Simulation summary

| Compound | Case | Method | Remark | Thermodynamic energy threshold E_thr at 0 K [eV] |
|---|---|---|---|---|
| gas-phase electron–SiF3Cl collision process yielding the SiF3⁺ fragment ion, a neutral Cl atom and 2 free electrons | - | PBE0-D3(BJ)//ωB97X-D3(BJ) | not checked against measurements | 14.15 |
| the gas-phase dissociative electron attachment e⁻ + GaMe2(OiPr) → GaMe(OiPr)⁻ + CH3 | - | ωB97M-V//ωB97X-D3(BJ) | not checked against measurements | 1.68 |
| Cl⁺ fragment ion production via e⁻ + TiCl3(NH2) → TiCl2(NH2) + Cl⁺ + 2e⁻ in the gas phase | - | B2GP-PLYP-D3(BJ)//ωB97X-D3(BJ) | not checked against measurements | 17.02 |
| the gas-phase dissociative ionization e⁻ + FeCp(SiH3)(CO)2 → FeCp(CO)2 + SiH3⁺ + 2 e⁻ | - | r2SCAN-D4//ωB97X-D3(BJ) | not checked against measurements; the double hybrid and the other functionals disagree | 10.85 |
| gas-phase EI fragmentation pathway V(SH)3 + e⁻ → [V(SH)2]⁺ + SH + 2e⁻ | - | CCSD(T)//ωB97X-D3(BJ) | not checked against measurements; some of this molecule's thresholds have a large triples correction | 10.97 |
| GeF2(OH)⁻ formation through loss of neutral OH in DEA to gaseous GeF2(OH)2 | - | ωB97M-V//ωB97X-D3(BJ) | not checked against measurements | 1.00 |
| gas-phase dissociative ionization e⁻ + HNEtMe → CH3NHCHCH3⁺ + H + 2 e⁻ | parent molecule: ethylmethylamine | ωB97M-V//ωB97X-D3(BJ) | - | 9.10 |
| gas-phase electron–HfF(OH)3 collision process yielding the Hf(OH)3⁺ fragment ion, a neutral F atom and 2 free electrons | - | PBE0-D3(BJ)//ωB97X-D3(BJ) | not checked against measurements | 13.17 |
| reaction GeHF2(g) + e⁻ → GeF2(g) + H⁻(g) | - | CCSD(T)//ωB97X-D3(BJ) | not checked against measurements | 0.28 |
| the gas-phase dissociative electron attachment e⁻ + SnMe3(Me-amd) → SnMe2(Me-amd)⁻ (rearranged) + CH3 | Me-amd: N,N'-dimethylacetamidinato | r2SCAN-D4//ωB97X-D3(BJ) | not checked against measurements | 0.78 |
| the gas-phase dissociative ionization e⁻ + HfCl(NH3) → HfCl⁺ + NH3 + 2 e⁻ | - | PBE0-D3(BJ)//ωB97X-D3(BJ) | not checked against measurements | 8.06 |
| NiF⁻ formation through loss of neutral OH in DEA to gaseous NiF(OH) | - | r2SCAN-D4//ωB97X-D3(BJ) | not checked against measurements; a ground state's spin is unsure | 2.72 |
| the gas-phase ion-pair formation e⁻ + Et2S2 → CH3CH2SSCH2⁺ (rearranged) + CH3⁻ + e⁻ | parent molecule: diethyl disulfide | CCSD(T)//ωB97X-D3(BJ) | not checked against measurements | 10.19 |
| gas-phase dissociative ionization e⁻ + Si(OH)(OtBu)2 → Si(OH)(OtBu)⁺ + OtBu + 2 e⁻ | - | B2GP-PLYP-D3(BJ)//ωB97X-D3(BJ) | not checked against measurements | 11.31 |
| Cl⁺ fragment ion production via e⁻ + TeCl2 → TeCl + Cl⁺ + 2e⁻ in the gas phase | - | CCSD(T)//ωB97X-D3(BJ) | not checked against measurements | 15.40 |
| the gas-phase dissociative electron attachment e⁻ + ReOF → ReO + F⁻ | - | B2GP-PLYP-D3(BJ)//ωB97X-D3(BJ) | not checked against measurements; a ground state's spin is unsure; lacks the spin-orbit correction | 2.55 |
| dissociative ionization of gas-phase CH2=CF by electron impact to give H⁺ + C2HF + 2e⁻ | parent molecule: 1-fluorovinyl radical | ωB97M-V//ωB97X-D3(BJ) | not checked against measurements | 15.61 |
| dipolar dissociation (DD) channel e⁻ + CH2FCF3 → H⁻ + [CF3CHF]⁺ + e⁻ (gas phase) | parent molecule: 1,1,1,2-tetrafluoroethane | CCSD(T)//ωB97X-D3(BJ) | not checked against measurements | 13.24 |
| the gas-phase dissociative ionization e⁻ + GeClI3 → GeI3 + Cl⁺ + 2 e⁻ | - | ωB97M-V//ωB97X-D3(BJ) | not checked against measurements | 16.49 |
| gas-phase dissociative attachment (e + AsO2(OH) → OH⁻ + AsO2) | - | ωB97M-V//ωB97X-D3(BJ) | not checked against measurements | 1.44 |
| gas-phase reaction e + Fe(CO)4(OH2) → H2O⁺ + Fe(CO)4 + 2e | - | B2GP-PLYP-D3(BJ)//ωB97X-D3(BJ) | not checked against measurements; the double hybrid and the other functionals disagree; a ground state's spin is unsure; spin-contaminated | 14.01 |
| gas-phase dissociative electron attachment e⁻ + ZnEt(NMe2) → Zn(NMe2)⁻ + C2H5 | - | PBE0-D3(BJ)//ωB97X-D3(BJ) | not checked against measurements | 1.50 |
| gas-phase dissociative attachment (e + Ir(O2CH)3 → O2CH⁻ + Ir(O2CH)2) | - | r2SCAN-D4//ωB97X-D3(BJ) | not checked against measurements | 0.09 |
| gas-phase dissociative electron attachment e⁻ + AlMeCl → AlCl + CH3⁻ | - | ωB97M-V//ωB97X-D3(BJ) | not checked against measurements | 1.27 |